First-principles data

- amorphous SiO<sub>2</sub> surface with an OH density of 4.1 nm⁻², reaction O-H* + HfCp(NMe2)3 → O-Hf(C5H5)(NMe2)2* + HNMe2 (HfCp(NMe2)3 = (cyclopentadienyl)tris(dimethylamido)hafnium) at a full inhibitor layer of 1,3-dimethylimidazol-2-ylidene (bound by IMe + H* → C5H9N2*; 0.7 per nm²), lateral cell area: 1.45 nm²: HSE06-D3(BJ)//r²SCAN+rVV10 (remark: not checked against measurements; an unconfirmed saddle; one patch of a glass that a learned potential made; the slab has a lower form) transition-state energy relative to the separated reactants -1.10 eV, increase in TS energy caused by the inhibitor, relative to the uninhibited surface, each at its best site 0.57 eV